Calculated properties

rhombohedral SrB2S4 (R-3, No. 148) / hybrid DFT (HSE06) / calculated maximum gap around the Fermi energy: 3.854 eV / calculated energy gap between occupied and unoccupied states: 3.854 eV